PBEsol on HSE06 geometries predicts that interstitial H (charge 0; spin moment 1 μB; 1.1 Å into the amorphous SiO2 from the interface at the Si face (0001) of 4H-SiC; nearest its centre are H at 0.0 Å, C at 1.1 Å and H at 1.8 Å) in a stack of nitrided SiO2 on the (0001) and (000-1) faces of 4H-SiC (remark: atoms' shifts narrowly missed their lab check; one small model of the interface) has an initial-state Si 2p XPS shift produced by the defect at a single atomic site 3.3 Å from its center of -0.01 eV, an initial-state N 1s XPS shift produced by the defect at a single atomic site 3.6 Å from its center of 0.04 eV, an initial-state O 1s XPS shift produced by the defect at a single atomic site 3.6 Å from its center of 0.01 eV, an initial-state contribution to the defect-induced O 1s binding-energy shift ΔEB, averaged over 2 atoms at a distance of 3.7 Å from the defect center of -0.01 eV, an initial-state C 1s XPS shift produced by the defect at a single atomic site 3.8 Å from its center of 0.07 eV and an initial-state O 1s XPS shift produced by the defect at a single atomic site 3.8 Å from its center of -0.01 eV.